1. decomposition of surface-bound CH3CH(CH3)OH to surface-bound CH3CH(CH3)O and H on Ru(0001) with 5.9 coadsorbed CH3 per nm², supercell area of 1.02 nm²: harmonic transition-state theory on optB88-vdW//rev-vdW-DF2 (remark: the same calculation in rev-vdW-DF2 missed its lab check on clean surfaces' barriers; any barrier to entering the layer is left out; may be too fast, as any rise to the separated fragments isn't counted) log10 of the unblocked reaction probability per gas-surface encounter at 300 °C (no blocking by the layer) -0.9
2. the reaction MoCp2Cl2* → MoCp2Cl* + Cl* on Mo(110) precovered with 3.4 C2H5 per nm², 1.75 nm² cell: harmonic transition-state theory on rev-vdW-DF2 (remark: this method missed its lab check on clean surfaces' barriers; any barrier to entering the layer is left out; may be too fast, as any rise to the separated fragments isn't counted) log10 of the unblocked reaction probability per gas-surface encounter at 300 °C (no blocking by the layer) 0.0
3. reaction Rh(acac)(CO)2* → Rh(CO)2* + acac* on Rh(211) precovered with 1.7 acac per nm², 1.78 nm² cell, acac: acetylacetonate: harmonic transition-state theory on RPBE//rev-vdW-DF2 (remark: any barrier to entering the layer is left out; may be too fast, as any rise to the separated fragments isn't counted) log10 of the unblocked reaction probability per gas-surface encounter at 300 °C (no blocking by the layer) -14.4